Calculated properties

With GGA-PBEsol, we obtain for trigonal RaBi2O6 (P-31m) a calculated smallest valence-to-conduction band gap at the same k-point of 1.397 eV.
Calculations on triclinic C10HgMn2O10 (P-1) with TASK yield a calculated smallest valence-to-conduction band gap at the same k-point of 3.356 eV.
With vdW-DF-cx, we obtain for tetragonal Cs3SeO4F (I4/mcm) a calculated smallest valence-to-conduction band gap at the same k-point of 3.550 eV.
Calculations on Hf3Si5C8 (P3m1) with HSEsol yield a calculated smallest valence-to-conduction band gap at the same k-point of 1.871 eV.
Calculations on tetragonal Sr4Sn3O10 (I4/mmm) (+0.8% biaxial strain in the (100) plane) with HSE yield a calculated smallest valence-to-conduction band gap at the same k-point of 3.879 eV.
With HSE, we obtain for orthorhombic BaLaCuS2Se (Cmcm) (-1.5% biaxial strain in the (100) plane) a calculated smallest valence-to-conduction band gap at the same k-point of 2.381 eV.
Calculations on monoclinic C14H10N2 (P21/c) (at 1 GPa) with SCAN+rVV10 yield a calculated smallest valence-to-conduction band gap at the same k-point of 2.705 eV.
With LDA, we obtain for triclinic C8H6BrN3O2 (P-1) (at 4 GPa) a calculated smallest valence-to-conduction band gap at the same k-point of 2.722 eV.